At the hybrid DFT (HSE06) level, the (001) surface plane of monoclinic NiWO4 (slab thickness = 7.4 Å) shows a VBM depth below vacuum of 7.9 eV.
According to DFT (r2SCAN), the (010) surface plane of iridarsenite (IrAs2) (slab thickness = 6.1 Å) has a VBM depth below vacuum of 5.1 eV.
Experimentally, SiO2 (amorphous) has an ionisation energy of 9.4 eV. At the HSE06@PBE level, the (0001) surface plane of low quartz (SiO2) (slab thickness = 14.7 Å) shows a VBM depth below vacuum of 9.8 eV.
At the DFT (LDA) level, the (11-20) surface of Al2PAs (space group R3m) (4.0 Å film) shows a VBM depth below vacuum of 6.0 eV.